Compound	Case	Theory	Remark	Standard deviation over samples of the lowest formation energy plus long-range migration barrier (charge +1) [eV]
H_i in a-Sn-Zn-O (Sn:Zn = 1:1)	Fermi level at the conduction band edge, relative to ½H2	r2SCAN	a learned potential made the glass; the activation energy is too high, to judge by measurements on In-Ga-Zn oxides	0.06